Task: estimate the DFT-LDA result for In2Ga4PSb3As2 (Pm).
Answer: excess enthalpy over a mechanical mixture of Pm In2Ga4PAs5 and Pm In2Ga4PSb5 26.90 meV/atom

Q: What does DFT-LDA give for monoclinic In2Ga4PSbAs4 (Pm)?
A: The excess enthalpy over a mechanical mixture of Pm In2Ga4PAs5 and Pm In2Ga4PSb5 is 12.85 meV/atom.